Simulation summary

| formula | space group | system | functional | result |
|---|---|---|---|---|
| tetragonal TiNi₂Pd₂Cu₃ | P4mm | - | PET-OMat-S (machine-learned potential) | lowest optical phonon at the zone centre (negative if imaginary) 119.4 cm⁻¹ |
| tetragonal molybdenum iron boride | P4/mbm | +1.6% isotropic strain within the (110) plane | r2SCAN | reflectance at 589 nm 56.25 %; refractive index at 589 nm 3.332; extinction coefficient at 589 nm 3.420; refractive index at 193 nm 1.904; extinction coefficient at 193 nm 2.592 |